Computed values

| crystal | space group | system | expt. | theory | remark | result |
|---|---|---|---|---|---|---|
| Ru2Co3 | No. 12 | - | - | mBEEF | - | net magnetization 1.35 Bohr magnetons per atom |
| anti-ReO3-type trisodium nitride | - | - | - | MS0 | - | density of states within about 0.4 eV of the Fermi energy 0.643 states/eV per atom |
| SrY2F8 | No. 5 | - | - | DFT (PBEsol) | doubtful | orientationally averaged effective hole mass (harmonic average) 2.674 m_e |
| Ca3Cu2Mn2Sb4 | P-3m1 | neutral Sb-on-Ca antisite (9-fold site), 33-atom cell | - | DFT (PBEsol) | - | density of states within about 0.4 eV of the Fermi energy 0.387 states/eV per atom; near-EF spin polarization -1.29 %; total spin magnetic moment of the cell 0.631 μ_B; maximum site-projected spin moment 3.789 μ_B |
| Ca3Ni4Si4 | No. 217 | neutral calcium vacancy defect, relative to the pure elements, supercell of 33 atoms | - | rMS-RPBEl | doubtful: it includes the strain energy of another functional's geometry | E_f 1.97 eV |
| (101) RhCo2Ni2Al5 surface | No. 123 | 8.4 Å slab | - | DFT (PBEsol) | - | net magnetization 0.11 Bohr magnetons per atom |
| (010) YAlN2 surface | No. 33 | 10.5 Å slab | - | DFT-LDA | doubtful: it includes the strain energy of another functional's geometry | γ_surf 1.67 J/m² |
| (001) ScAu3 surface | No. 59 | 10.0 Å slab | - | DFT (PBEsol) | - | work function φ 4.56 eV |
| (010) AuAg4Al surface | No. 65 | 12.5 Å slab | - | mBEEF | doubtful: it includes the strain energy of another functional's geometry | γ_surf 0.85 J/m² |
| Mg2Y | I41/amd | - | - | DFT (PBEsol) | without LO-TO splitting | maximum zone-center phonon frequency (no LO-TO splitting) 220 1/cm |
| HgZn2Te3 | No. 8 | neutral zinc vacancy defect, relative to the pure elements, supercell of 30 atoms | - | HSE06 hybrid DFT | doubtful: it includes the strain energy of another functional's geometry | E_f 3.04 eV |
| VW4CrN6 | No. 156 | - | - | DFT (PBEsol) | - | density of states within about 0.4 eV of the Fermi energy 0.555 states/eV per atom |
| (100) SrTe2 surface | No. 140 | 13.8 Å slab | - | PBEsol+D3 | doubtful: it includes the strain energy of another functional's geometry | γ_surf 0.65 J/m² |
| GeTaO3 | No. 5 | - | - | r2SCAN meta-GGA | - | density ρ 6.393 g cm⁻³; mean NN distance 1.994 Å; cell length a 5.277 Å; lattice constant b 9.078 Å; c 6.742 Å; β angle of the conventional unit cell 104.1 deg |
| ceria (ceric oxide) | No. 225 | carbon on the oxygen site, doped with 3.85% carbon | undoped CeO2 (Fm-3m): band gap = 3.2 eV (bulk) | HSE06 hybrid DFT | doubtful | computed widest gap in the density of states around EF 1.333 eV |
| HNiOF | R3m | Bi substituting for Ni, 1 in 7 | - | mBJ | - | total spin magnetic moment of the cell 11 μ_B; maximum site-projected spin moment 1.822 μ_B |
| IrCu8 | No. 139 | neutral carbon at an interstitial site, iridium-rich, 27 atoms/cell | - | DFT (PBEsol) | - | E_f 0.80 eV |
| ordered Zn0.5Hg1.5V2O7 | No. 5 | - | - | HSE06 hybrid DFT | - | computed bandgap 3.15 eV |
| SrAg2GeS4 | No. 23 | - | - | DFT (PBEsol) | - | lowest optical phonon frequency at Γ (imaginary shown as negative) 50.09 1/cm |
| (010) strontium metasilicate surface | No. 33 | 5.6 Å slab | - | HLE17 | - | ionisation energy 6.64 eV |
| Ti6N2O | No. 162 | - | - | SevenNet-l3i5 (machine-learned potential) | - | cell volume per atom 12.6 Å³ per atom |
| Fe2Ru3Co4Ni | No. 6 | - | - | DFT (PBEsol) | - | computed bandgap 0.00 eV |
| ordered In0.5Al0.5P | No. 25 | neutral copper at an interstitial site, relative to the pure elements, supercell of 24 atoms | - | MACE-MPA-0 (machine-learned potential) | - | E_f 1.29 eV |
| MgPt7 | Fm-3m | Fe substituting for Pt (next to 12 Pt), 3.57% Fe | - | r2SCAN meta-GGA | - | density of states within about 0.4 eV of the Fermi energy 0.897 states/eV per atom; near-EF spin polarization 0.43 %; total spin magnetic moment of the cell 5.852 μ_B; maximum site-projected spin moment 3.512 μ_B |